DFT results

According to EV93, Mg2In3 in R-3m has a density of states within about 0.2 eV of the Fermi level of 0.406 states/eV per atom.
At the DFT-r2SCAN level, a (11-20) slab of Al<sub>4</sub>Ni<sub>2</sub>RhIr in R-3m (6.2 Å thin film) shows a density of states within about 0.2 eV of the Fermi level of 0.445 states/eV per atom.